Computed values

TiTa2CoAl8 (Pmm2)
functional: PET-OMat-S (machine-learned potential)
K$_0$: 122 GPa

TiTa$_3$SSe$_7$ (Pm, #6)
functional: optB88-vdW
formation enthalpy: -1.0 eV per atom

USbAsO$_6$, 2D form, +3% biaxial strain in its plane
functional: HISS
theoretical band-gap energy: 4.6 eV

CsCl-type LaSb
functional: r²SCAN
density of states within about 0.2 eV of the Fermi energy: 0.505 states/eV per atom
Fermi velocity averaged over the Fermi surface: 3.563 10⁵ m/s

Hf3Nb3Pt2 (Pmm2), -3% uniaxial strain along [010]
functional: AM05
density of states within about 0.2 eV of the Fermi energy: 0.646 states/eV per atom

C5H8O3S2 (P21/c)
functional: HSE06+D3
theoretical band-gap energy: 4.2 eV

PbNiBiF (P4/nmm, #129), +1.5% uniaxial strain along [001]
functional: PBEsol+DMFT
largest paramagnetic-state d-shell local moment at long times: 0.129 μ_B
largest instantaneous d-shell moment m$_{inst}$: 0.979 μ_B
QP mass enhancement: 1.425

Sr$_2$Zn$_3$Ga$_4$Si (P-4m2, #115)
functional: r²SCAN
cell length a: 4.320 Å
c lattice constant: 10.75 Å
calculated density: 5.612 g/cm3
average distance from each atom to its closest neighbor: 2.705 Å
minimum first-shell distance around Ga: 2.526 Å
longest Ga bond length in the first coordination shell: 2.588 Å

CoPt$_7$ (Fm-3m, #225), +2% biaxial strain in the (001) plane
functional: r²SCAN
remark: doubtful
density of states within about 0.2 eV of the Fermi energy: 0.979 states/eV per atom

Ti$_4$Ir$_2$Si$_3$Ge (Immm, #71)
functional: r2SCAN+SOC
remark: doubtful: it includes the strain energy of another functional's geometry
formation enthalpy: -0.9 eV per atom

MnHgCl2 (C2/m)
functional: PBEsol
formation enthalpy: -0.7 eV per atom

Hg3MgS4 (Amm2)
functional: HSE06
cell length a: 4.160 Å
b: 8.287 Å
c lattice constant: 11.69 Å
calculated density: 6.216 g/cm3
average distance from each atom to its closest neighbor: 2.513 Å
minimum first-shell distance around Hg: 2.549 Å

MgTiO$_3$ (R-3c, #167)
functional: PBEsol
median optical excitation energy: 5.703 eV

Ir$_5$GaAl$_4$ (P4/mmm, #123), +3% shear strain between [110] and [001]
functional: r²SCAN
average distance from each atom to its closest neighbor: 2.561 Å
minimum first-shell distance around Ir: 2.560 Å
longest Ir bond length in the first coordination shell: 2.664 Å

ZrRuCoMg (F-43m)
functional: r²SCAN
frequency of the lowest Γ-point optical mode (negative values denote imaginary frequencies): 169.7 cm^-1

Al7PSb6 (I-4m2)
functional: N12
average volume per atom: 27 Å3/atom